Simulation summary

diamond cubic Si (Fd-3m), vacancy of Si next to a vacancy of Si, charge -1, spin 1/2, about Cs symmetry, nucleus: Si with 3 Si at 2.34 to 2.35 Å, 5.89 Å from the atom with the most spin by DD-PBE0 on HSE06 geometries (remark: the ground state is unsure; may not be the lowest state of this charge; may be spin-contaminated; not the lowest state that a search found) => net unpaired spin inside the atomic Voronoi polyhedron -0.339 electrons
α-quartz SiO2, B substituting for Si paired with Ga substituting for Si (BSi–GaSi), charge -1, spin 1/2, about C1 symmetry, nucleus: Si with 4 O at 1.60 to 1.63 Å, 3.17 Å from the atom with the most spin by PBEsol on HSE06 geometries => net unpaired spin inside the atomic Voronoi polyhedron 0.000 electrons
monoclinic HfO2 (P21/c), Si on Hf's site, charge -1, spin 1/2, about C1 symmetry, nucleus: Hf with 7 O at 2.03 to 2.24 Å, 3.46 Å from the atom with the most spin by PBEsol on HSE06 geometries => net unpaired spin inside the atomic Voronoi polyhedron 0.011 electrons
4H-SiC (P63mc), Zn on Si's site, 4H polytype, charge 0, spin 1, on the hexagonal site of Si, about Cs symmetry, nucleus: C with 4 Si at 1.89 to 1.90 Å, 5.43 Å from the atom with the most spin, mean of 2 alike by r2SCAN on HSE06 geometries => net unpaired spin inside the atomic Voronoi polyhedron 0.075 electrons